Formula; System; Functional; Remark; Result
amorphous In-Ga-Zn oxide (In:Ga:Zn = 1:2:1); defect-free; DFT-r2SCAN; "such values missed their lab check, which had only other elements; a learned potential made the glass"; "per-sample mean magnitude of the ¹¹⁵In nuclear quadrupole coupling constant C_Q, averaged across 8 quenched samples 212 MHz; smallest site-averaged ¹¹⁵In C_Q magnitude among 8 quenched models 195 MHz; largest site-averaged ¹¹⁵In C_Q magnitude among 8 quenched models 240 MHz; 1σ sample-to-sample spread in the mean absolute ¹¹⁵In quadrupolar coupling constant C_Q across 8 quenched samples 16 MHz"
amorphous In-Zn oxide (In:Zn = 5:1); 60 In atoms, defect-free, quenched sample 6; LAK on r2SCAN geometries; "such values missed their lab check, which had only other elements; a learned potential made the glass"; "mean absolute ¹¹⁵In quadrupolar coupling constant C_Q over all sites 207 MHz; ¹¹⁵In QCC C_Q (mean magnitude over the 29 atoms with an oxygen coordination number of 5) 209 MHz; ¹¹⁵In QCC C_Q (mean magnitude over the 29 atoms with an oxygen coordination number of 6) 202 MHz"